Computed values

Sc2GaAlN4 (space group P4/mmm) by BEEF-vdW => bulk elastic modulus 196 GPa
rhombohedral Sn2AsS (space group R-3m, No. 166) by HSE06 => DOS near EF (about ±0.2 eV) 0.420 states/eV per atom
L12 PdCu3 (space group Pm-3m), at 1.5 GPa by r2SCAN => lattice parameter along the a axis 3.661 Å, density ρ 10.05 g/cm3, mean nearest-neighbour distance 2.589 Å, min. Cu–1NN distance 2.589 Å, longest Cu–neighbour distance in the first coordination sphere 2.589 Å, relative volume variation -0.868 % [experimental value: PdCu3 (α', ordered Cu3Au type, Pm-3m) at ambient pressure: a = 3.662 Å]
tetragonal CdLiCsS2 (space group I-4m2, No. 119) by MACE-MPA-0+D3(BJ) (machine-learned potential) (remark: without LO-TO splitting) => ω_max(Γ) 342 cm^-1
trigonal Ti4W2C5Si (space group P3m1, No. 156) by PBEsol => DOS near EF (about ±0.4 eV) 0.528 states/eV per atom
MgCdO2 (space group C2/c) by PBEsol => atomic volume 11.8 Å³ per atom
rhombohedral Ga3InP3Sb (space group R3m, No. 160) by HSE06 => calculated Eg^dir 0.384 eV
CaBiS3 (space group C2/m) by LDA (remark: doubtful: it includes the strain energy of another functional's geometry) => E_form -1.00 eV atom⁻¹
orthorhombic Pb2OFI (space group Cmme, No. 67) by r2SCAN => calculated E_gap 2.65 eV
orthorhombic AuKRbAs (space group Ama2, No. 40), at 1.5 GPa by r2SCAN (remark: doubtful) => static εr 10.6
Ba4SSe3 (space group R-3m) by PBEsol => minimum optical phonon frequency ω_min at the Γ point (imaginary modes negative) 49.94 cm^-1, relative permittivity εr (electronic contribution, averaged over directions) 5.378, isotropic average of the lattice thermal conductivity tensor at room temperature 4.627 W/mK, κL perpendicular to c at room temperature 4.625 W/mK, c-axis lattice thermal conductivity at room temperature 4.633 W/mK, lattice thermal conductivity (κxx + κyy + κzz)/3 at room temperature with one isotope per element 4.685 W/mK
tetragonal Sc2Co (space group I4/mcm, No. 140) by r2SCAN => DOS near EF (about ±0.2 eV) 1.107 states/eV per atom
hexagonal AlScLa2O6 (space group P-6m2, No. 187) by r2SCAN => electron effective mass m* 0.59 m_0
tetragonal Mo5Ti2Ta (space group I4/mmm, No. 139) by PET-OMat-S (machine-learned potential) => Hill-averaged shear modulus GH 35.89 GPa, Young's modulus (Voigt–Reuss–Hill average) 101.6 GPa, elastic stiffness c11 291.8 GPa, elastic stiffness c12 153.0 GPa, elastic stiffness c13 154.2 GPa, elastic stiffness c33 298.8 GPa
trigonal W7Mo2 (space group P-3m1, No. 164) by HSE06 (remark: doubtful: it includes the strain energy of another functional's geometry) => E_form 0.00 eV atom⁻¹
delafossite CoPdO2, at 10 GPa by LDA => DOS near EF (about ±0.2 eV) 0.135 states/eV per atom